Calculated properties

Hf₂Na₆O₇ [C2/c, No. 15], temperature: 300 | DFT (r2SCAN) | lattice thermal conductivity κL in the c direction at room temperature from the phonon BTE with the r2SCAN functional: 2.84 W/m-K
Hf₃O₈Sn [P1, No. 1], temperature: 300 | DFT (r2SCAN) | lattice thermal conductivity κL in the c direction at room temperature from the phonon BTE with the r2SCAN functional: 5.88 W/m-K
Ga4SnSb2Se [I-42m], temperature: 300, grain: 1 | r²SCAN+rVV10 | lattice thermal conductivity κL in the c direction at room temperature from the phonon BTE with the r2SCAN functional: 9.66 W/m-K
Ag₂GeMgTe₄ [I4̄, No. 82], temperature: 300 | DFT (r2SCAN) | lattice thermal conductivity κL in the c direction at room temperature from the phonon BTE with the r2SCAN functional: 1.11 W/m-K
GaLaOSe₂ [Pca2₁, No. 29], temperature: 300, grain: 1 | DFT (r2SCAN) | lattice thermal conductivity κL in the c direction at room temperature from the phonon BTE with the r2SCAN functional: 5.25 W/m-K
Cu₂GeS₃TeZn [Cm, No. 8] | DFT (r2SCAN) | lattice thermal conductivity κL in the c direction at room temperature from the phonon BTE with the r2SCAN functional: 6.60 W/m-K
Mg₄SSe₂Te [Pmn2₁, No. 31], temperature: 300 | DFT (r2SCAN) | lattice thermal conductivity κL in the c direction at room temperature from the phonon BTE with the r2SCAN functional: 8.63 W/m-K
GeSc₂Te₄ [R3̄m, No. 166], temperature: 300 | r²SCAN+rVV10 | lattice thermal conductivity κL in the c direction at room temperature from the phonon BTE with the r2SCAN functional: 0.75 W/m-K